Computed values

B20 RuGe [P213], (001) surface, 7.2 Å film by GGA-PBE -> work function 4.70 eV
YNi2Si2 [I4/mmm] by DFT-LDA -> density of states N(E) averaged over approximately EF ± 0.2 eV 0.597 states/eV per atom
FeBiSbTe4 [#160] by optB88-vdW (remark: doubtful: it includes the strain energy of another functional's geometry) -> ΔHf 0.02 eV per atom
HgAl2Se4 [#5], point defect Sn_Al (site 2 of 2), biaxial ε∥ = +3% on (110), 10% Sn by GGA-PBEsol (remark: doubtful: the moment doesn't fit the electron count, so bands are partly filled on this k-mesh) -> cell spin magnetic moment 0.767 Bohr magnetons, largest local spin magnetic moment μ_spin 0.121 Bohr magnetons
SnSi3O8 [Pmmm], Ag substituting for Si (site 1 of 3), 1 in 9 by DFT-LDA (remark: doubtful: the moment doesn't fit the electron count, so bands are partly filled on this k-mesh) -> cell spin magnetic moment 0.870 Bohr magnetons, largest local spin magnetic moment μ_spin 0.298 Bohr magnetons
Si3CGe2 [#156], point defect V_C⁰, 24-atom cell, chemical potentials of the pure elements by GGA-PBE (remark: doubtful: it includes the strain energy of another functional's geometry) -> ΔEf -1.37 eV
ordered Hf0.5Ti0.5SiO4 [#119], point defect Ti_Si⁰ (site 1 of 2), supercell of 36 atoms by r²SCAN0 -> computed largest eigenvalue gap in the neighborhood of the Fermi level 5.258 eV, computed occupied-unoccupied gap 5.258 eV
MoVS2Se2 [#187], point defect S_Mo⁰, supercell of 24 atoms by rev-vdW-DF2 -> average outward displacement of the defect's nearest neighbors 0.051 Å, maximum atomic displacement in the host lattice 0.072 Å
FeNiSi2 [Pmn21], (010) surface, 5.3 Å film by GGA-PBEsol (remark: doubtful) -> average nearest-neighbour interatomic distance 2.287 Å, height difference between the highest and lowest nuclei in the film 4.538 Å, min. internuclear distance 2.283 Å
CoNiGe2 [Pmn21], (010) surface, 21.3 Å film by PET-OMat-S (machine-learned potential) -> surface formation energy 1.89 J m⁻²
NaCl-type silver chloride by r²SCAN -> computed band-gap energy 1.43 eV [experiment: band gap 3.2 eV (298 K)]
ordered Sc0.5Al0.5N [#166], (10-10) face, 3.5 Å thin film by GGA-PBE -> surface formation energy 2.04 J m⁻²
GeBi2Te4 [#160], free-standing 2D crystal, 1 layer thick by rev-vdW-DF2 (remark: doubtful) -> valence band maximum below the vacuum level 4.81 eV
Hg4ZnSeTe4 [R3m] by PET-OMat-S (machine-learned potential) -> frequency of the lowest Γ-point optical mode (negative values denote imaginary frequencies) 18.53 cm^-1
BiSbSeTe2 [R3m], sheet, 3 layers by PBE+D3(BJ) (remark: doubtful) -> valence band maximum below the vacuum level 4.91 eV
aluminum selenide [#9], (010) face, 13.4 Å thin film by PBE0@PBE -> EA 3.46 eV